With r2SCAN+rVV10, we obtain for AsH3 adsorbed on Si(110) covered by a monolayer of hydrogen (one atom bound to each uppermost Si) (A = 1.25 nm² per cell) a minimum interatomic distance between As of the adsorbed molecule and H of the substrate surface of 3.02 Å.
Calculations on AsH3 adsorbed on amorphous SiO$_2$ with a methylated surface, used as a model of SiOCH, having 2.8 Si-CH$_3$ and 1.4 OH per square nanometer (A = 1.45 nm² per cell) with r2SCAN+rVV10 (remark: one patch of a glass that a learned potential made; the slab may have a lower form) yield a minimum interatomic distance between As of the adsorbed molecule and H of the substrate surface of 2.57 Å and a net molecular charge in the adsorbed state (Bader partitioning) of 0.04 e.